Simulation summary

SevenNet-0 (machine-learned potential) gives Ni2CuIn in P4/mmm a lowest optical phonon frequency at Γ (imaginary shown as negative) of 91.44 1/cm.
HSE06 hybrid DFT predicts that YScAl6 in P-6m2 has a computed band-gap energy of 0.00 eV.
HSE06 hybrid DFT predicts that MoPd5 in P-62m has a computed band-gap energy of 0.00 eV.
DFT (PBEsol) gives Mg2ZnCdS4 in I-4 an atomic volume of 22.2 Å³/atom.
LMBJ predicts that Mg2SCl2 in R-3m (remark: doubtful) has a reciprocal of the direction-averaged inverse hole effective mass of 0.833 m0.
DFT (PBEsol) predicts that ZrPdSi in F-43m has a Hill-averaged shear modulus GH of 62.14 GPa, an E_Hill of 164.2 GPa, a c11 of 213.8 GPa, a c12 of 122.2 GPa and a c44 of 76.23 GPa.
PET-OMat-S (machine-learned potential) gives MgCu2ZrTe4 in I-42m an atomic volume of 30.6 Å³/atom.
DFT-LDA gives Zr3PbO8 in P-43m an atomic volume of 11.1 Å³/atom.
HSE06 hybrid DFT gives Ba2Zn2SiIn in P-6m2 a lowest optical phonon frequency at Γ (imaginary shown as negative) of 46.31 1/cm.
DFT (PBEsol) gives Tl2Te5 in I4/m a formation energy of -0.01 eV atom⁻¹.
r2SCAN meta-GGA gives PtCoO2 in R-3m (+2.4% biaxial strain in the (0001) plane, other dimensions held) a mean nearest-neighbour distance of 1.944 Å, a minimum first-shell coordination distance d_min of Co of 1.922 Å and a d_max from Co to its first coordination shell of 1.922 Å.
r2SCAN meta-GGA gives 1T-MnSe2 in P-3m1 (+0.75% biaxial strain in the (0001) plane) a total magnetic moment per atom of 1.01 μ_B/atom. In experiments on MnSe2 (P-3m1), the saturation moment per atom is 1.3 μB (monolayer, film, approximate, MBE-grown on GaSe-seeded GaAs).